rhombohedral Rh4HfSc2Y in R-3m, rhombohedral by r2SCAN meta-GGA => D(EF) with spin-orbit interaction 0.61 per eV per atom, atomisation energy per atom including spin-orbit effects 5.87 eV atom⁻¹